Simulation summary

formula & space group & functional & remark & result \\
\hline
Sr3Pt2Ga3 & Cmcm, #63 & DFT (r2SCAN) & - & calculated band gap 0.0 eV \\
NiPd2Te4 & C2/m & DFT (r2SCAN) & - & field gradient Vzz (Ni) -3.42 ×10²¹ V/m²; field gradient's asymmetry (Ni) 0.63; quadrupole coupling size (Ni) 13.4 MHz; highest NQR line (Ni) 7.13 MHz; field gradient Vzz (Pd) 1.35 ×10²¹ V/m²; field gradient's asymmetry (Pd) 0.56 \\
K2LaAcTe4 & P2/m, #10 & r²SCAN shifted to the HSE06 gap + SOC & - & refractive index at 589 nm (perpendicular to the ab plane) 2.52; refractive index at 589 nm (along b) 2.76; refractive index at 589 nm (along a) 2.76 \\
thorium digermanide & Cmmm, #65 & DFT (r2SCAN) & metallic, and in good metals electrons carry most of the heat & electronic thermal conductivity by Wiedemann Franz at 300 K (PBEsol) 18 W/(m K); bulk over shear modulus 1.73; longitudinal sound speed 4.34 km/s; transverse sound speed 2.48 km/s; mean sound speed 2.75 km/s; Debye temperature 286 K; minimum lattice thermal conductivity 0.63 W/(m K) \\
HoNi4As2 & P4_2/mnm, #136 & DFT (r2SCAN) & - & resistivity times mean free path along worst axis 23.5 ×10⁻¹⁶ Ω m² \\
Sr3TiTa2O9 & C2/m, #12 & r²SCAN+U & - & states at the Fermi level per eV per atom of its element (Sr 4d) 0.033; states at the Fermi level per eV per atom of its element (Ti 3d) 0.60; states at the Fermi level per eV per atom of its element (Ta 5d) 0.58; states at the Fermi level per eV per atom of its element (O 2p) 0.021 \\
Pd4SiAs & Pnma & DFT (r2SCAN) & - & resistivity times mean free path along worst axis 25.4 ×10⁻¹⁶ Ω m² \\
Zr2Ta3Ga4 & P2_1/c, #14 & DFT (r2SCAN) & - & states at the Fermi level per eV per atom of its element (Zr 4d) 0.73; states at the Fermi level per eV per atom of its element (Ta 5d) 0.77; states at the Fermi level per eV per atom of its element (Ga 4s) 0.009; states at the Fermi level per eV per atom of its element (Ga 4p) 0.12 \\
OsBr3Cl & Cc, #9 & r²SCAN+rVV10 & - & formation energy -0.3 eV/atom \\
Pb2V5O12 & P2/c, #13 & r²SCAN+U & - & energy above hull 1 meV/atom; density 5.66 g/cm³; formation energy with spin-orbit coupling -2.240 eV/atom \\
Na4Pm3TbS8 & R-3m, #166 & r²SCAN shifted to the HSE06 gap & - & refractive index at long wavelengths 2.24; electronic permittivity 5.01; refractive index at 589 nm 2.35; birefringence at long wavelengths 0.123; birefringence at 589 nm 0.153; Abbe number 14 \\
SrMnIrSi2 & I-4m2, #119 & DFT (r2SCAN) & - & magnetic moment 0.5 μB/atom \\
Sc6BiAs2Se3 & C2/m, #12 & DFT (r2SCAN) & - & mean interband ε2 from 800 to 2500 nm 13 \\
Na3UV2S6 & C2/m, #12 & DFT (r2SCAN) & - & sizes of spin moments (with spin-orbit coupling, U) 1.62 μB; sizes of spin moments (with spin-orbit coupling, V) 2.23 μB; net spin moment (with spin-orbit coupling) 6.91 μB per formula unit \\
La4GaTeS2 & P2/m, #10 & r²SCAN+rVV10 & - & mean Bader basin volume (La) 24.0 Å³; mean Bader basin volume (Ga) 36.0 Å³; mean Bader basin volume (Te) 39.7 Å³; mean Bader basin volume (S) 29.5 Å³ \\
Ni2AuAl3 & P4/mmm, #123 & DFT (r2SCAN) & - & permittivity at 633 nm (ε1) -3.9; permittivity at 633 nm (ε2) 21 \\